Compound, Space group, Case, Functional, Calculated Eg [eV]
SnGe7Si4, P3m1, -, r2SCAN+rVV10, 0.00
CsLuO2, P6_3/mmc, on the lattice of RbLuO2, PBEsol0, 4.69